{"compound": "K-Ni-Ga compound KNi2Ga9", "space_group": "No. 189", "system": "(10-10) face, nonmagnetic calculation", "method": "r2SCAN", "surface energy [J/m2]": 0.75}
{"compound": "V3GaC2", "space_group": "P63/mmc", "method": "linear response in r2SCAN", "electron-phonon coupling λ": 0.35}